Simulation summary

- Rh-Ni-Ru-Al compound Rh3Ni3Ru2Al8 in P4/mmm, P4/mmm site ordering, fraction of unlike pairs = 83%: LDA (remark: doubtful: it includes the strain energy of another functional's geometry) E_rel (reference: P4/mmm ordering, 50% unlike pairs) 17.04 meV/atom